LiRhZnSi (F-43m) / a learned potential, which relaxed it where DFT didn't / volume V from ML-potential-only geometry optimization 12.68 Å^3/atom / MLFF formation energy at the MLFF-optimized geometry -0.470 eV/atom / energy above the convex hull after relaxation with a machine-learned potential alone 64 meV atom⁻¹
PbPdTe (P213) / a learned potential, which relaxed it where DFT didn't / volume V from ML-potential-only geometry optimization 23.98 Å^3/atom / MLFF formation energy at the MLFF-optimized geometry -0.370 eV/atom / energy above the convex hull after relaxation with a machine-learned potential alone 7 meV atom⁻¹
Zr2PtCd (Fm-3m) / a learned potential, which relaxed it where DFT didn't / volume V from ML-potential-only geometry optimization 19.50 Å^3/atom / MLFF formation energy at the MLFF-optimized geometry -0.443 eV/atom / energy above the convex hull after relaxation with a machine-learned potential alone 196 meV atom⁻¹
RbPt4Ge3 (P4/mmm) / a learned potential, which relaxed it where DFT didn't / volume V from ML-potential-only geometry optimization 20.37 Å^3/atom / MLFF formation energy at the MLFF-optimized geometry -0.355 eV/atom / energy above the convex hull after relaxation with a machine-learned potential alone 48 meV atom⁻¹
orthorhombic NiMgSb (Pnma, #62) / a learned potential, which relaxed it where DFT didn't / volume V from ML-potential-only geometry optimization 18.18 Å^3/atom / MLFF formation energy at the MLFF-optimized geometry -0.428 eV/atom / energy above the convex hull after relaxation with a machine-learned potential alone 33 meV atom⁻¹
orthorhombic IrBaSi (Pnma, #62) / a learned potential, which relaxed it where DFT didn't / volume V from ML-potential-only geometry optimization 26.35 Å^3/atom / MLFF formation energy at the MLFF-optimized geometry -0.583 eV/atom / energy above the convex hull after relaxation with a machine-learned potential alone 138 meV atom⁻¹
tetragonal Ga2Mg2Lu (I4/mmm, #139) / a learned potential, which relaxed it where DFT didn't / volume V from ML-potential-only geometry optimization 20.67 Å^3/atom / MLFF formation energy at the MLFF-optimized geometry -0.303 eV/atom / energy above the convex hull after relaxation with a machine-learned potential alone 73 meV atom⁻¹
rhombohedral Be2Ti2P3 (R-3m, #166) / a learned potential, which relaxed it where DFT didn't / volume V from ML-potential-only geometry optimization 13.78 Å^3/atom / MLFF formation energy at the MLFF-optimized geometry -0.748 eV/atom / energy above the convex hull after relaxation with a machine-learned potential alone 74 meV atom⁻¹
Li2Zr2P3 (R-3m) / a learned potential, which relaxed it where DFT didn't / volume V from ML-potential-only geometry optimization 16.99 Å^3/atom / MLFF formation energy at the MLFF-optimized geometry -1.184 eV/atom / energy above the convex hull after relaxation with a machine-learned potential alone 8 meV atom⁻¹
orthorhombic Cd4NiLu (Cmcm, #63) / a learned potential, which relaxed it where DFT didn't / volume V from ML-potential-only geometry optimization 20.16 Å^3/atom / MLFF formation energy at the MLFF-optimized geometry -0.190 eV/atom / energy above the convex hull after relaxation with a machine-learned potential alone 40 meV atom⁻¹
hexagonal BeIrMg (P-62m, #189) / a learned potential, which relaxed it where DFT didn't / volume V from ML-potential-only geometry optimization 13.35 Å^3/atom / MLFF formation energy at the MLFF-optimized geometry -0.225 eV/atom / energy above the convex hull after relaxation with a machine-learned potential alone 245 meV atom⁻¹
cubic GaPd2 (Fm-3m, #225) / a learned potential, which relaxed it where DFT didn't / volume V from ML-potential-only geometry optimization 15.99 Å^3/atom / MLFF formation energy at the MLFF-optimized geometry -0.556 eV/atom / energy above the convex hull after relaxation with a machine-learned potential alone 167 meV atom⁻¹